Computed values

Hf3Co2Zn3 (P-62m) was studied in DFT-PBEsol, where its volume per atom equals 15.7 Å^3/atom.
Ca3Au3PSb2 (P-62m) was studied in DFT-PBEsol, where its ΔHf equals -0.76 eV per atom.